Simulation summary

SevenNet-0 (machine-learned potential) predicts that the (001) surface plane of Ru₄Ni (Immm, #71) (t_film = 13.1 Å) has a surface energy of 3.19 J m-2. HSE06 gives the (110) surface plane of ordered CoGa₀.₇₅Al₀.₂₅ (P4/mmm, #123) (t_film = 4.0 Å) (remark: doubtful: it includes the strain energy of another functional's geometry) a surface energy of 0.91 J m-2. HSE06 gives the (110) surface plane of SnPo (F-43m, #216) (t_film = 5.1 Å) (remark: doubtful: it includes the strain energy of another functional's geometry) a surface energy of 0.07 J m-2. PBEsol predicts that the (001) surface of CoCu3Sn6 (P21/c) (18.2 Å film) has a surface energy of 0.88 J m-2.